Computed values

We ran DFT (r2SCAN) on rock salt InP and found that its shear modulus G is 43 GPa and its Young's modulus is 109 GPa. When InP (F-43m) is measured, the shear modulus is 34 GPa and the Young's modulus is 89 GPa.
We ran r2SCAN+rVV10 on the (10-12) face of CsRhTe2 [P63/mmc] and found that its γ_surf is 0.48 J m⁻².
We ran r2SCAN+rVV10 on Si7C9 [P3m1] and found that its shear modulus G is 211 GPa and its Young's modulus is 491 GPa.
We ran hybrid DFT (HSE06) on BaAgTiTaO6 [F-43m] and found that its volume is 12.5 Å³ per atom.
When K2Li2Ba4Ag4Po3Te9 [Pmm2] is calculated with DFT-PBEsol, the volume is 30.4 Å³ per atom.
We ran r2SCAN+rVV10 on perovskite BaZrS3 [Pnma] and found that its ρ is 4.34 g/cc, its energy above the lowest-energy combination of other phases is -32 meV/atom and its crystal binding energy relative to isolated atoms is 5.65 eV per atom.
When K4Zn7Sn6Sb10 [R3c] is calculated with HSEsol, the calculated energy band gap is 0.45 eV.
We ran Boltzmann equation in PET-MAD, on a structure that the potential relaxed and DFT didn't on HgGa2SnP4 [I-4] (temperature: 300, grain: 50) and found that its average lattice thermal conductivity at 300 K for a grain size of 50 nm (BTE, machine-learning potential) is 3.45 W/m-K.